WTa4C5, (100) thin film, thickness ≈ 14 Å, indexed as {211} in the underlying cubic cell; DFT-HSE06; computed band gap Eg 0.00 eV
ZnBa2AsSb (space group Cmc21, #36); WC (remark: doubtful: the gap is so narrow that the bands may be crossed or inverted); computed band gap Eg 0.03 eV
NiCoMo2 (100) (space group I4/mmm, #139), slab thickness = 5.5 Å; DFT-PBEsol; computed band gap Eg 0.00 eV
Cu2P (111) (space group Fm-3m, #225), slab thickness = 12.5 Å; TM; computed band gap Eg 0.00 eV
InTeS (100) (space group Cmcm, #63), slab thickness = 7.8 Å; mBEEF; computed band gap Eg 0.00 eV
FeMn4Ta5 (101) (space group P4/mmm, #123), slab thickness = 8.9 Å; HISS; computed band gap Eg 0.00 eV
BaAg5Ga2 (space group Immm), (010) surface, 3.8 Å film; DFT-PBEsol; computed band gap Eg 0.00 eV
Cd3TeSe2 (space group C2, #5); DFT-HSE06 (remark: doubtful); computed band gap Eg 0.91 eV